We ran G0W0@ωB97X-D3(BJ)//ωB97X-D3(BJ) on gaseous Pd(PF3)2 (name: bis(trifluorophosphine)palladium) (remark: not checked against measurements) and found that its binding energy of occupied level 7 (counted from the highest, with levels of like energy grouped) is 15.9 eV, its binding energy of occupied level 8 (counted from the highest, with levels of like energy grouped) is 16.4 eV, its binding energy of occupied level 9 (counted from the highest, with levels of like energy grouped) is 17.5 eV, its binding energy of occupied level 10 (counted from the highest, with levels of like energy grouped) is 18.7 eV, its binding energy of occupied level 11 (counted from the highest, with levels of like energy grouped) is 19.5 eV and its binding energy of occupied level 12 (counted from the highest, with levels of like energy grouped) is 22.7 eV.
When gaseous InMe(NHMe) (name: methyl(methylamido)indium) is calculated with G0W0@ωB97X-D3(BJ)//ωB97X-D3(BJ) (remark: not checked against measurements), the binding energy of occupied level 7 (counted from the highest, with levels of like energy grouped) is 13.8 eV, the binding energy of occupied level 8 (counted from the highest, with levels of like energy grouped) is 13.9 eV, the binding energy of occupied level 9 (counted from the highest, with levels of like energy grouped) is 14.0 eV, the binding energy of occupied level 10 (counted from the highest, with levels of like energy grouped) is 14.1 eV, the binding energy of occupied level 11 (counted from the highest, with levels of like energy grouped) is 14.4 eV and the binding energy of occupied level 12 (counted from the highest, with levels of like energy grouped) is 15.6 eV.
When gaseous VOF (name: fluorooxovanadium) is calculated with G0W0@ωB97X-D3(BJ)//ωB97X-D3(BJ) (remark: not checked against measurements), the binding energy of occupied level 7 (counted from the highest, with levels of like energy grouped) is 34.8 eV.
We ran G0W0@ωB97X-D3(BJ)//ωB97X-D3(BJ) on gaseous GeCl3(NEt2) (name: trichloro(diethylamino)germane) and found that its binding energy of occupied level 7 (counted from the highest, with levels of like energy grouped) is 12.9 eV, its binding energy of occupied level 8 (counted from the highest, with levels of like energy grouped) is 13.4 eV, its binding energy of occupied level 9 (counted from the highest, with levels of like energy grouped) is 14.0 eV, its binding energy of occupied level 10 (counted from the highest, with levels of like energy grouped) is 14.0 eV, its binding energy of occupied level 11 (counted from the highest, with levels of like energy grouped) is 14.1 eV and its binding energy of occupied level 12 (counted from the highest, with levels of like energy grouped) is 14.9 eV.
When gaseous COI2 (name: diiodooxocarbon) is calculated with G0W0@ωB97X-D3(BJ)//ωB97X-D3(BJ), the binding energy of occupied level 7 (counted from the highest, with levels of like energy grouped) is 16.0 eV and the binding energy of occupied level 8 (counted from the highest, with levels of like energy grouped) is 18.4 eV.